Calculated properties

carbon dioxide [C2, monoclinic] (-3% biaxial strain parallel to (001), zero out-of-plane strain) was studied in r²SCAN, where its elastic strain energy equals 19.11 meV per atom and its mean in-plane stress σ_∥ (positive = tensile) equals -11.82 GPa.

Within BEEF-vdW, Zr2SnPtSe8 [P3m1, trigonal] (biaxial ε_∥ = +2%, (0001) plane) is found to have an elastic strain energy of 7.863 meV per atom and a mean in-plane stress σ_∥ (positive = tensile) of 2.215 GPa.

TaRuSb [F-43m, cubic] (uniaxial strain ε = +3.6% along [001]) was studied in r²SCAN, where its elastic strain energy equals 14.76 meV per atom and its uniaxial tensile stress (negative in compression) equals 6.741 GPa.

MgCdSTe [Pmm2, orthorhombic] (biaxial ε_∥ = -3%, (001) plane) was studied in PET-MAD-S 1.6+D3(BJ) (machine-learned potential), where its elastic strain energy equals 7.613 meV per atom and its mean in-plane stress σ_∥ (positive = tensile) equals -1.485 GPa.

Within DFT-LDA, tungsten dinitride [Fd-3m, cubic] (biaxial ε_∥ = +3.6%, (001) plane) is found to have an elastic strain energy of 20.69 meV per atom and a mean in-plane stress σ_∥ (positive = tensile) of 3.865 GPa.

Within HSE, NiCu2In4 [R-3m, rhombohedral] (biaxial ε_∥ = +3%, (0001) plane) (remark: doubtful) is found to have an elastic strain energy of 9.775 meV per atom.

chalcopyrite copper indium ditelluride (uniaxial strain ε = -3% along [100]) was studied in r2SCAN+SOC, where its elastic strain energy equals 3.065 meV per atom and its uniaxial tensile stress (negative in compression) equals -1.040 GPa.

Within HSE, Sb4AlNAs4 [I-4] (+0.5% uniaxial strain along [110]) is found to have an elastic strain energy of 0.077 meV per atom and a uniaxial tensile stress (negative in compression) of 0.203 GPa.

Within Tersoff (force field), quartz (silicon(IV) oxide) [P3221, trigonal] (uniaxial strain ε = +1.5% along [0001]) is found to have an elastic strain energy of 0.658 meV per atom and a uniaxial tensile stress (negative in compression) of 1.035 GPa.

Within rVV10, Sn2PbGeSe2Te2 [Pm] (+1.6% biaxial strain in the (001) plane, other dimensions held) is found to have an elastic strain energy of 3.607 meV per atom and a mean in-plane stress σ_∥ (positive = tensile) of 1.102 GPa.

Mg4TeSe3 [Pm-3m, cubic] (+2% biaxial strain parallel to (111), zero out-of-plane strain) was studied in GGA-PBEsol, where its elastic strain energy equals 7.411 meV per atom and its mean in-plane stress σ_∥ (positive = tensile) equals 2.678 GPa.

Within LAK, Mg2CaBN3 [P63/mmc, hexagonal] (biaxial ε_∥ = -1%, (0001) plane) is found to have an elastic strain energy of 1.819 meV per atom and a mean in-plane stress σ_∥ (positive = tensile) of -2.011 GPa.

Within PET-MAD-S 1.6 (machine-learned potential), AgAlS2 [P3m1] (+1.5% biaxial strain in the (0001) plane) is found to have an elastic strain energy of 3.839 meV per atom and a mean in-plane stress σ_∥ (positive = tensile) of 2.187 GPa.

Within r²SCAN, Pb5CdS5Se [P3m1, trigonal] (uniaxial strain ∥ [0001]: +2%, transverse dimensions constant) is found to have an elastic strain energy of 2.544 meV per atom and a uniaxial tensile stress (negative in compression) of 1.417 GPa.

Within r²SCAN, Ga5AlP4Sb2 [Pmm2, orthorhombic] (biaxial ε_∥ = -0.75%, (001) plane) is found to have an elastic strain energy of 1.029 meV per atom and a mean in-plane stress σ_∥ (positive = tensile) of -0.969 GPa.

BaPt2As [I-42d, tetragonal] (uniaxial strain ε = -3% along [110]) was studied in optB88-vdW, where its elastic strain energy equals 2.581 meV per atom and its uniaxial tensile stress (negative in compression) equals -0.966 GPa.

Within HSE, zinc-blende InSb [F-43m] (-2% uniaxial strain along [110]) is found to have an elastic strain energy of 3.179 meV per atom.

Sr2Sb2O2S3 [C2/m, monoclinic] (biaxial ε_∥ = +1.2%, (001) plane) was studied in r2SCAN+rVV10, where its elastic strain energy equals 2.185 meV per atom and its mean in-plane stress σ_∥ (positive = tensile) equals 1.336 GPa.

BaCdOPo [P63mc, hexagonal] (+2.25% biaxial strain parallel to (10-10), zero out-of-plane strain) was studied in r²SCAN, where its elastic strain energy equals 7.423 meV per atom and its mean in-plane stress σ_∥ (positive = tensile) equals 1.672 GPa.

Within DFT-LDA, orthorhombic CsPbBr3 [Pnma] (-2.4% uniaxial strain along [100]) is found to have an elastic strain energy of 1.167 meV per atom and a uniaxial tensile stress (negative in compression) of -0.456 GPa.

Within GGA-PBEsol, KLuSe2 [P-3m1, trigonal] (biaxial ε_∥ = +1%, (10-10) plane) is found to have an elastic strain energy of 1.422 meV per atom and a mean in-plane stress σ_∥ (positive = tensile) of 0.819 GPa.

ScGaAlN3 [I4mm, tetragonal] (+4.5% biaxial strain parallel to (110), zero out-of-plane strain) was studied in r²SCAN, where its elastic strain energy equals 55.16 meV per atom and its mean in-plane stress σ_∥ (positive = tensile) equals 17.44 GPa.

Within GGA-PBEsol, CsK2TlCl4 [P2/m, monoclinic] (biaxial ε_∥ = +2.4%, (001) plane) is found to have an elastic strain energy of 2.424 meV per atom and a mean in-plane stress σ_∥ (positive = tensile) of 0.479 GPa.

Within DFT-LDA, Ge5SSe3Te [R3m, rhombohedral] (+1% biaxial strain parallel to (0001), zero out-of-plane strain) (remark: doubtful: it relaxed to a cell whose proportions differ from the given one's by over 8%) is found to have an elastic strain energy of 2.060 meV per atom and a mean in-plane stress σ_∥ (positive = tensile) of 1.449 GPa.